First-principles data

Formula, Case, Theory, Remark, ΔE_ads relative to the clean surface (positive = weaker adsorption) [eV]
HCOO adsorbed on the Ir(111) surface with 1.9 preadsorbed acetylacetonate ligands per nm², "1.61 nm² cell, acac: acetylacetonate", optB88-vdW//rev-vdW-DF2, the same calculation in rev-vdW-DF2 missed its lab check on clean surfaces; the clean surface's cell may differ in width, -0.12
SiH3N(CH3)2 adsorbed on Si-terminated CoSi2(111) with 3.4 EtCp groups per nm² adsorbed beforehand, 1.49 nm² surface supercell, r²SCAN+rVV10//rev-vdW-DF2, the same calculation in rev-vdW-DF2 missed its lab check on clean surfaces; the layer has a lower arrangement that the search missed; the clean surface's cell may differ in width; it binds differently on the clean surface, 0.73
CH3OH adsorbed on Ru(0001) precovered with 1.3 (Cp) per nm², 1.59 nm² cell, optB88-vdW//rev-vdW-DF2, the same calculation in rev-vdW-DF2 missed its lab check on clean surfaces; the clean surface's cell may differ in width, 0.06
Al(CH3)3 on Al3Sc(111) with mixed Al/Sc termination and a Me-amd precoverage of 2.5 per nm², "2.03 nm² cell, Me-amd: N,N'-dimethylacetamidinate", rev-vdW-DF2, "this method missed its lab check on clean surfaces; the layer rearranges into a higher form than its reference, and a lower one may exist; the clean surface's cell may differ in width", 0.05
SiHCl2 on Ni/Si-terminated NiSi(111) with 1.3 iPr-amd nm⁻² preadsorbed, "1.54 nm² cell, iPr-amd: N,N'-diisopropylacetamidinate", RPBE//rev-vdW-DF2, the same calculation in rev-vdW-DF2 missed its lab check on clean surfaces; the clean surface's cell may differ in width, 0.65
Rh(MeCp) adsorbed on Rh(211) precovered with 5.6 O per nm², 1.07 nm² surface supercell, optB88-vdW//rev-vdW-DF2, "the same calculation in rev-vdW-DF2 missed its lab check on clean surfaces; an adsorbate's ring lies on the surface, and has nearly left its metal; the search may have missed a lower arrangement of the layer; it binds differently on the clean surface", 0.48
"SiH2I2(ads) on Mo3Si(110) (Si-term., 3.0 CO/nm² preadsorbed)", 1.35 nm² surface supercell, r²SCAN+rVV10//rev-vdW-DF2, the same calculation in rev-vdW-DF2 missed its lab check on clean surfaces; it may split as it lands; an adsorbed state may be short-lived, 0.08
Al(CH3CH(CH2)CH3)3 adsorbed on Al-terminated RuAl(100) precovered with 1.2 chd per nm², "1.61 nm² cell, chd: 1,3-cyclohexadiene", r²SCAN+rVV10//rev-vdW-DF2, the same calculation in rev-vdW-DF2 missed its lab check on clean surfaces; it binds differently on the clean surface, 0.76
AlH3(N(CH3)3) adsorbed on Al-terminated θ-CuAl2(001) precovered with 2.2 Me-amd per nm², "1.83 nm² cell, Me-amd: N,N'-dimethylacetamidinate", optB88-vdW//rev-vdW-DF2, the same calculation in rev-vdW-DF2 missed its lab check on clean surfaces; the layer has a lower arrangement that the search missed; the clean surface's cell may differ in width, 0.47
Mo(cyclo[CCHCHCHCHCH])(CO)3 adsorbed on Mo(110) precovered with 11.4 O per nm², 1.75 nm² cell, rev-vdW-DF2, "this method missed its lab check on clean surfaces; an adsorbate's ring lies on the surface, and has nearly left its metal; the layer has a lower arrangement that the search missed", 4.06
SiHI2 adsorbed on Si-terminated NbSi2(10-12) precovered with 9.1 Cl per nm², 1.53 nm² cell, rev-vdW-DF2, "this method missed its lab check on clean surfaces; the surface itself rearranges; the layer rearranges into a higher form than its reference, and a lower one may exist; an adsorbed state may be short-lived; the layer has a lower arrangement that the search missed; the search may have missed a lower arrangement of the layer; may include a further rebuilding of the surface", 1.11
Pt(CH3)2(CO)2 adsorbed on Si-terminated PtSi(011) (axes b < a < c) precovered with 3.8 N(CH3)2 per nm², 1.58 nm² cell, rev-vdW-DF2, this method missed its lab check on clean surfaces; it may split as it lands, 0.61
AlCl3 adsorbed on Al-terminated γ-TiAl(110) precovered with 6.6 I per nm², 1.37 nm² cell, RPBE//rev-vdW-DF2, the same calculation in rev-vdW-DF2 missed its lab check on clean surfaces; the surface itself rearranges; may include a further rebuilding of the surface; it binds differently on the clean surface, 1.13
SiH3SiHSiH3 on Co/Si-terminated CoSi(100) with 1.3 iPr-amd nm⁻² preadsorbed, "1.56 nm² cell, iPr-amd: N,N'-diisopropylacetamidinate", r²SCAN+rVV10//rev-vdW-DF2, the same calculation in rev-vdW-DF2 missed its lab check on clean surfaces; the slab's lower magnetic state isn't used; the clean surface's cell may differ in width, 0.92
"TiCl4(ads) on Al3Ti(110) (Al-term., 7.1 CH3/nm² preadsorbed)", 1.4 nm² surface supercell, rev-vdW-DF2, this method missed its lab check on clean surfaces; the layer has a lower arrangement that the search missed; the layer is metastable; it binds differently on the clean surface, 2.00